Relaxed structures from a DFT study of S on P's site at the P core of the 30° Shockley partial in InP (F-43m)

They can include metastable forms and reference structures, such as a clean host or a free molecule. Learned potentials proposed many of the starting structures, and made any amorphous part.

The defect in the dipole's cell (In288P287S, net moment 1 μB), relaxed in r2SCAN:
576
Lattice="22.3452 -20.4671 0.9988 21.172 20.4671 -0.9253 0 0 16.707" pbc="T T T"
P 13.004 9.787 -0.407
In 27.55 7.221 -0.255
P 27.515 9.779 -0.254
In 15.433 10.629 -0.275
In 29.909 10.653 -0.337
P 17.895 6.387 -0.229
P 25.143 6.375 -0.195
In 20.314 7.227 -0.193
P 20.287 9.784 -0.206
In 22.7 10.63 -0.201
P 15.466 13.191 -0.248
P 22.703 13.19 -0.159
In 17.889 14.04 -0.169
In 25.11 14.036 -0.193
In 25.218 3.818 -0.136
P 17.964 16.598 -0.073
P 25.126 16.606 -0.107
In 20.386 17.466 -0.05
In 15.815 0.432 0.02
In 22.938 0.414 0.019
P 13.465 -0.459 0.086
In 27.996 -2.979 0.233
In 13.523 -3.01 0.275
P 30.529 -7.229 0.39
P 32.975 -3.741 0.368
In 11.178 -6.537 0.485
In 32.949 -6.32 0.483
P 11.2 -4.024 0.492
P 8.739 -7.269 0.628
In 6.359 -3.07 0.737
In 35.415 -2.927 0.851
S 6.473 -0.454 0.927
In 4.085 0.455 1.008
P 42.964 -0.443 1.108
In 40.568 0.425 1.172
P 35.62 -0.395 1.284
P 4.431 2.98 1.254
In 6.877 3.814 1.339
P 6.928 6.375 1.43
In 35.926 3.886 1.521
P 9.896 -0.618 1.641
P 35.97 6.437 1.559
In 9.366 7.204 1.615
P 11.882 2.917 1.726
P 33.521 3.128 1.69
In 31.145 7.29 1.704
P 31.13 9.837 1.732
In 11.796 10.674 1.663
In 14.294 3.82 1.84
P 14.242 6.38 1.761
P 28.762 6.388 1.828
In 16.667 7.226 1.848
P 16.653 9.785 1.823
In 26.313 10.629 1.841
P 19.181 2.976 1.949
In 28.826 3.826 1.888
P 21.524 6.377 1.902
In 23.936 7.223 1.893
P 23.905 9.781 1.885
In 19.073 10.63 1.881
P 19.091 13.19 1.922
P 26.307 13.189 1.882
In 21.505 14.041 1.941
P 31.264 -0.453 1.977
P 26.427 2.97 1.956
In 21.594 3.82 1.965
P 21.563 16.601 2.035
In 23.971 17.462 2.021
P 24.174 -0.442 2.104
In 12.18 0.388 2.116
In 19.334 0.425 2.121
In 26.575 0.415 2.068
P 16.933 -0.426 2.164
P 19.532 -17.483 2.301
In 21.938 -16.619 2.256
P 22.007 -14.062 2.338
In 24.422 -13.21 2.346
In 21.994 -6.392 2.336
P 21.927 -3.838 2.256
In 17.09 -2.979 2.287
In 24.341 -2.993 2.266
In 33.508 0.661 2.334
In 17.199 -13.192 2.399
P 24.447 -10.652 2.372
P 17.202 -10.638 2.424
In 19.609 -9.793 2.374
In 26.868 -9.808 2.418
P 19.583 -7.237 2.352
P 26.857 -7.25 2.383
In 14.749 -6.395 2.438
P 14.695 -3.839 2.386
P 29.232 -3.839 2.354
In 31.652 -2.95 2.392
In 29.279 -6.395 2.458
In 9.961 -3.038 2.496
P 31.728 -10.687 2.56
In 12.375 -9.815 2.564
P 12.355 -7.266 2.603
P 34.163 -7.218 2.599
In 7.533 -6.418 2.723
In 36.597 -6.398 2.828
P 7.56 -3.855 2.802
P 36.658 -3.839 2.921
In 39.104 -3.009 3.021
P 2.998 -0.445 3.111
In 8.068 0.405 3.123
P 39.372 -0.46 3.241
In 0.597 0.434 3.158
In 36.98 0.373 3.353
P 8.13 2.964 3.434
P 37.099 2.957 3.572
P 10.589 6.325 3.731
In 34.774 7.269 3.664
In 10.595 3.745 3.752
In 32.379 3.987 3.806
P 32.344 6.516 3.795
In 13.006 7.22 3.832
P 13.008 9.792 3.771
In 29.924 10.663 3.831
P 17.886 6.373 3.949
In 27.556 7.237 3.917
P 27.524 9.794 3.92
In 15.433 10.639 3.902
P 15.456 13.202 3.93
P 15.523 2.969 3.964
P 30.035 2.968 3.963
In 17.949 3.815 4.022
In 25.217 3.822 4.036
P 25.151 6.379 3.978
In 20.306 7.219 3.986
P 20.284 9.778 3.97
In 22.698 10.628 3.977
P 22.71 13.188 4.019
In 17.88 14.042 4.013
In 25.119 14.042 3.987
In 30.122 0.388 4.105
P 22.814 2.97 4.06
P 17.943 16.6 4.117
P 25.176 16.604 4.079
In 20.361 17.466 4.133
P 27.732 -0.452 4.194
P 20.577 -0.438 4.194
In 15.652 0.421 4.219
In 22.972 0.417 4.182
P 23.136 -17.477 4.341
In 25.556 -16.618 4.348
In 20.716 -2.989 4.337
P 13.215 -0.435 4.334
In 18.317 -16.629 4.398
P 25.634 -14.061 4.433
In 20.796 -13.209 4.431
P 23.209 -7.244 4.431
In 18.376 -6.394 4.442
P 18.314 -3.84 4.366
P 25.564 -3.848 4.373
In 27.983 -2.994 4.416
P 18.39 -14.066 4.473
In 28.058 -13.212 4.507
P 20.814 -10.65 4.46
P 28.093 -10.65 4.518
In 16.001 -9.797 4.522
In 23.228 -9.801 4.457
P 15.974 -7.246 4.508
In 25.628 -6.403 4.46
P 32.989 -3.729 4.542
In 13.471 -2.984 4.462
P 13.602 -10.655 4.619
In 30.521 -9.796 4.628
P 30.533 -7.223 4.566
In 11.119 -6.36 4.669
In 32.953 -6.312 4.658
P 11.057 -3.776 4.684
P 8.732 -7.249 4.798
In 6.41 -2.999 4.935
In 35.455 -2.969 5.021
P 6.634 -0.439 5.082
In 33.593 0.654 5.132
In 4.231 0.453 5.189
P 42.893 -0.441 5.292
In 40.498 0.428 5.372
P 4.436 3.001 5.433
P 35.84 -0.471 5.486
In 6.877 3.84 5.505
P 6.93 6.397 5.602
In 35.952 3.893 5.678
P 35.979 6.441 5.739
In 9.366 7.214 5.789
In 11.796 10.678 5.839
P 11.838 2.891 5.923
P 33.564 3.105 5.863
P 14.23 6.36 5.943
In 31.139 7.299 5.901
P 31.127 9.843 5.912
In 14.273 3.794 6.028
In 28.814 3.831 6.029
P 28.757 6.391 6
In 16.657 7.215 6.025
P 16.648 9.777 5.997
In 26.31 10.617 6.019
P 19.19 2.974 6.122
P 26.418 2.97 6.128
In 21.601 3.819 6.141
P 21.526 6.374 6.077
In 23.938 7.218 6.066
P 23.902 9.775 6.061
In 19.07 10.624 6.056
P 19.091 13.183 6.095
P 26.299 13.172 6.064
In 21.504 14.04 6.112
P 31.469 -0.381 6.18
P 21.564 16.6 6.202
In 23.97 17.475 6.174
P 16.968 -0.438 6.263
P 24.149 -0.447 6.293
In 19.362 0.423 6.258
In 26.539 0.415 6.268
In 21.922 -16.616 6.434
P 21.925 -3.84 6.439
In 17.101 -2.99 6.443
In 24.338 -2.996 6.447
P 19.514 -17.481 6.478
P 22.002 -14.058 6.514
In 24.417 -13.203 6.52
P 24.448 -10.645 6.547
P 19.583 -7.238 6.535
In 21.994 -6.394 6.516
P 14.71 -3.86 6.518
P 29.259 -3.815 6.527
In 12.089 0.396 6.524
In 17.207 -13.19 6.574
P 17.204 -10.636 6.606
In 19.612 -9.793 6.554
In 26.87 -9.798 6.598
P 26.867 -7.237 6.56
In 14.759 -6.414 6.596
In 29.291 -6.377 6.634
In 31.681 -2.905 6.568
P 31.729 -10.679 6.737
In 12.377 -9.829 6.701
P 12.362 -7.282 6.694
P 34.161 -7.215 6.776
In 7.527 -6.452 6.911
In 9.928 -3.098 6.905
In 36.594 -6.4 7.018
P 7.528 -3.906 7.008
P 36.645 -3.843 7.129
In 39.082 -2.992 7.21
P 2.97 -0.43 7.23
In 0.584 0.441 7.301
In 7.657 0.444 7.277
P 39.313 -0.441 7.462
In 36.92 0.453 7.606
P 8.087 2.963 7.605
P 9.92 -0.626 7.737
P 37.099 3.008 7.763
In 34.763 7.274 7.84
In 10.563 3.745 7.944
P 10.575 6.324 7.907
P 13.005 9.791 7.947
In 32.364 3.903 7.954
P 32.352 6.458 7.962
In 12.997 7.218 8.009
In 29.91 10.641 8.015
P 15.556 2.975 8.136
P 29.998 3.001 8.129
P 17.895 6.387 8.124
In 27.55 7.216 8.098
P 20.284 9.781 8.148
P 27.514 9.773 8.099
In 15.434 10.631 8.078
P 15.464 13.192 8.106
In 30.177 0.453 8.21
P 22.812 2.966 8.241
In 17.969 3.834 8.193
In 25.219 3.817 8.216
P 25.143 6.372 8.157
In 20.314 7.225 8.161
In 22.697 10.626 8.153
P 22.698 13.183 8.195
In 17.887 14.041 8.185
In 25.104 14.032 8.16
P 25.129 16.589 8.248
P 27.783 -0.435 8.341
P 17.957 16.598 8.281
In 20.377 17.468 8.306
P 13.517 -0.484 8.449
P 20.542 -0.435 8.379
In 15.857 0.439 8.367
In 22.944 0.412 8.369
P 23.13 -17.471 8.512
In 25.549 -16.603 8.517
P 18.299 -3.836 8.545
P 25.576 -3.839 8.549
In 20.705 -2.987 8.515
In 18.328 -16.618 8.584
P 25.629 -14.049 8.609
In 20.8 -13.205 8.611
P 20.819 -10.647 8.639
In 23.233 -9.798 8.635
P 23.216 -7.241 8.608
In 18.366 -6.392 8.621
In 25.634 -6.395 8.636
In 13.55 -3.038 8.629
In 27.996 -2.979 8.586
P 18.393 -14.058 8.654
In 28.058 -13.211 8.684
P 28.091 -10.648 8.697
In 15.988 -9.799 8.7
P 15.96 -7.244 8.689
P 30.529 -7.223 8.745
P 32.976 -3.738 8.722
P 13.579 -10.638 8.795
In 30.518 -9.795 8.805
In 11.18 -6.57 8.832
In 32.949 -6.317 8.837
P 11.227 -4.054 8.833
P 8.739 -7.284 8.977
In 6.346 -3.009 9.102
In 35.416 -2.924 9.205
P 6.384 -0.447 9.276
In 4.053 0.474 9.37
P 42.943 -0.442 9.471
In 40.553 0.427 9.531
P 35.624 -0.393 9.638
P 4.405 3.008 9.611
In 6.859 3.834 9.682
P 6.923 6.391 9.785
In 35.927 3.885 9.875
P 35.97 6.436 9.914
P 9.979 -0.639 9.984
P 33.521 3.128 10.044
In 9.361 7.212 9.97
In 11.796 10.676 10.017
P 11.895 2.924 10.067
P 14.245 6.384 10.114
In 31.145 7.286 10.058
P 31.13 9.832 10.087
In 14.307 3.827 10.193
In 28.826 3.825 10.242
P 28.762 6.385 10.182
In 16.67 7.229 10.203
In 23.937 7.221 10.246
P 16.654 9.787 10.177
P 23.904 9.778 10.238
In 19.074 10.631 10.235
In 26.313 10.623 10.194
P 26.308 13.181 10.232
P 31.265 -0.451 10.332
P 19.186 2.976 10.301
P 26.426 2.969 10.309
In 21.599 3.821 10.318
P 21.526 6.377 10.256
P 19.09 13.19 10.275
In 21.504 14.042 10.292
In 26.574 0.414 10.422
P 21.561 16.6 10.388
In 23.969 17.467 10.357
P 16.962 -0.431 10.508
P 24.174 -0.442 10.459
In 12.258 0.409 10.456
In 19.357 0.426 10.471
In 21.928 -16.614 10.612
P 21.928 -3.838 10.611
In 17.108 -2.984 10.637
In 24.341 -2.993 10.62
P 19.524 -17.481 10.657
P 22.004 -14.057 10.694
In 24.417 -13.203 10.703
P 24.444 -10.646 10.728
In 19.61 -9.794 10.729
P 19.584 -7.239 10.707
P 26.856 -7.245 10.74
In 21.996 -6.393 10.69
P 14.718 -3.857 10.737
P 29.232 -3.837 10.709
In 31.652 -2.949 10.747
In 33.51 0.661 10.688
In 17.2 -13.194 10.753
P 17.202 -10.639 10.779
In 26.866 -9.803 10.777
In 14.759 -6.411 10.789
In 29.278 -6.393 10.814
In 9.971 -3.107 10.819
P 31.727 -10.681 10.914
In 12.379 -9.831 10.914
P 12.366 -7.284 10.947
P 34.163 -7.216 10.953
In 7.537 -6.438 11.075
P 7.565 -3.886 11.135
In 36.597 -6.397 11.182
In 7.838 0.429 11.187
P 36.657 -3.838 11.276
In 39.102 -3.008 11.377
P 2.957 -0.44 11.468
In 0.573 0.44 11.524
P 39.371 -0.46 11.605
In 36.98 0.374 11.712
P 8.143 2.929 11.75
P 37.098 2.958 11.929
In 34.774 7.269 12.02
In 10.606 3.734 12.1
P 10.587 6.317 12.076
P 13.007 9.791 12.124
In 32.379 3.988 12.161
P 32.344 6.517 12.151
In 13.005 7.217 12.185
In 29.925 10.658 12.188
P 15.534 2.973 12.316
P 30.035 2.968 12.318
P 17.89 6.377 12.303
P 25.151 6.379 12.332
In 20.309 7.222 12.339
In 27.556 7.236 12.272
P 20.287 9.781 12.324
P 27.524 9.793 12.275
In 15.432 10.639 12.255
In 22.701 10.63 12.329
P 15.456 13.202 12.284
In 25.123 14.043 12.332
P 22.814 2.97 12.415
In 17.958 3.82 12.375
In 25.217 3.822 12.39
P 22.714 13.19 12.369
In 17.881 14.042 12.366
P 25.186 16.606 12.413
P 27.731 -0.451 12.549
In 22.973 0.418 12.538
In 30.122 0.388 12.459
P 17.944 16.6 12.471
In 20.363 17.465 12.485
P 13.275 -0.446 12.646
P 20.578 -0.436 12.555
In 15.694 0.426 12.56
P 23.127 -17.471 12.696
In 25.545 -16.605 12.7
P 18.316 -3.839 12.725
P 25.563 -3.846 12.729
In 20.718 -2.988 12.693
In 18.315 -16.628 12.756
P 18.389 -14.065 12.83
P 25.629 -14.051 12.794
In 20.795 -13.208 12.789
P 20.813 -10.649 12.817
In 23.227 -9.8 12.814
P 23.208 -7.243 12.788
In 18.377 -6.393 12.798
In 25.627 -6.401 12.817
In 13.49 -2.996 12.804
In 27.982 -2.993 12.771
In 28.057 -13.211 12.866
P 28.093 -10.649 12.876
In 16.001 -9.798 12.878
P 15.975 -7.247 12.868
P 30.533 -7.222 12.921
P 32.989 -3.728 12.896
P 13.601 -10.655 12.977
In 30.52 -9.795 12.984
In 11.129 -6.384 13.009
In 32.953 -6.312 13.012
P 11.081 -3.805 13.004
P 8.736 -7.255 13.154
In 6.424 -3.003 13.255
In 35.454 -2.969 13.377
P 6.698 -0.442 13.368
In 4.274 0.441 13.489
In 33.593 0.654 13.487
P 42.895 -0.443 13.666
In 40.5 0.428 13.738
P 35.838 -0.472 13.843
P 4.443 2.988 13.77
In 6.887 3.807 13.835
P 6.938 6.37 13.948
In 35.951 3.895 14.034
P 35.978 6.443 14.096
In 9.37 7.204 14.14
P 33.564 3.105 14.218
In 11.795 10.675 14.192
P 11.854 2.901 14.261
P 14.235 6.367 14.295
In 31.139 7.301 14.257
P 31.127 9.845 14.27
In 14.281 3.802 14.38
In 28.814 3.832 14.384
P 21.527 6.376 14.431
P 28.757 6.392 14.355
In 16.661 7.221 14.378
In 23.939 7.221 14.421
P 16.651 9.781 14.35
P 23.904 9.778 14.414
In 19.073 10.627 14.41
In 26.312 10.621 14.372
P 19.096 13.186 14.447
P 26.301 13.179 14.415
P 31.468 -0.381 14.534
P 19.189 2.976 14.477
P 26.417 2.971 14.483
In 21.601 3.82 14.495
In 21.51 14.042 14.462
In 23.982 17.469 14.506
P 16.963 -0.433 14.629
In 19.357 0.425 14.618
In 26.537 0.416 14.623
P 21.574 16.602 14.552
P 24.147 -0.445 14.651
P 19.515 -17.481 14.834
In 21.923 -16.616 14.791
P 21.923 -3.838 14.797
In 17.096 -2.985 14.799
In 24.336 -2.995 14.803
In 12.084 0.385 14.775
P 22.002 -14.059 14.872
In 17.206 -13.188 14.93
In 24.416 -13.203 14.882
P 24.448 -10.645 14.905
In 19.61 -9.791 14.91
P 19.581 -7.236 14.892
P 26.867 -7.239 14.915
In 21.992 -6.393 14.872
P 14.704 -3.852 14.881
P 29.258 -3.815 14.882
In 31.68 -2.906 14.922
P 17.203 -10.634 14.964
In 26.87 -9.8 14.955
In 14.756 -6.406 14.953
In 29.29 -6.378 14.989
P 31.73 -10.688 15.089
In 12.376 -9.821 15.059
P 12.359 -7.273 15.056
P 34.16 -7.218 15.13
In 9.957 -3.095 15.207
In 7.53 -6.447 15.264
P 7.545 -3.89 15.338
In 36.594 -6.402 15.372
P 36.646 -3.845 15.483
In 7.775 0.428 15.537
In 39.084 -2.994 15.565
P 3.038 -0.436 15.564
In 0.628 0.434 15.653
P 39.311 -0.443 15.822
P 10.003 -0.646 15.931
In 36.919 0.453 15.962
P 8.087 2.94 15.958
P 37.1 3.008 16.117
In 34.761 7.281 16.196
In 10.575 3.723 16.295
In 32.364 3.905 16.308
P 10.575 6.309 16.258
P 32.352 6.459 16.317
In 12.996 7.213 16.361
P 15.55 2.974 16.491
P 29.998 3.002 16.482
In 17.963 3.833 16.548
In 30.177 0.454 16.564
P 22.811 2.968 16.595
P 20.534 -0.432 16.74
P 27.783 -0.435 16.695
P 23.146 -17.477 16.864
In 18.329 -16.618 16.94
In 25.568 -16.621 16.863
P 18.291 -3.831 16.904
P 25.576 -3.839 16.903
In 20.698 -2.984 16.871
P 18.393 -14.058 17.008
P 25.637 -14.065 16.963
In 20.799 -13.205 16.967
In 28.067 -13.229 17.031
P 28.094 -10.663 17.048
P 20.819 -10.647 16.993
In 23.232 -9.797 16.99
P 15.954 -7.235 17.048
P 23.216 -7.241 16.963
In 18.361 -6.387 16.977
In 25.634 -6.395 16.99
In 15.984 -9.791 17.056
P 13.576 -10.63 17.154
In 30.519 -9.802 17.158
